Simulation summary

Compound; Space group; Case; Functional; Computed energy band gap [eV]
Cd₃Hg₂SSe₄; R3m; -1% axial strain in the [0001] direction; MS-PBEl; 0.00
Ti₂MoC₂; P-6m2; -; HSE12; 0.00
SnAsS₃; C2/m; -; TPSS; 1.22
B₆PBi₃Sb₂; P3m1; -; HSEsol; 0.47